{"compound": "YSc₃B₈", "space_group": "P6/mmm, hexagonal", "method": "LDA", "DOS within ~0.4 eV of EF [states/eV per atom]": 0.315}
{"compound": "LiPdGa₂", "space_group": "Fm3̄m, cubic", "system": "Cu_Pd, 1 out of 8", "method": "PBE", "remark": "doubtful: the k-mesh, or the interpolation on it, may be too coarse", "DOS within ~0.4 eV of EF [states/eV per atom]": 0.244}
{"compound": "Ru₂ClBr₅", "space_group": "Amm2, orthorhombic", "method": "LDA", "DOS within ~0.4 eV of EF [states/eV per atom]": 0.613}
{"compound": "HfTi₇Si₈", "space_group": "Pm, monoclinic", "system": "V_Si⁰ (site 7 of 8), supercell of 32 atoms", "method": "r²SCAN", "DOS within ~0.4 eV of EF [states/eV per atom]": 0.494}